PbMnCl2I2 (space group P2/m)
functional: LDA
largest atomic spin magnetic moment: 4.272 μB

CuCrF4 (100) surface (space group Cmmm, #65), 10.1 Å thick film
functional: PBE
largest atomic spin magnetic moment: 2.826 μB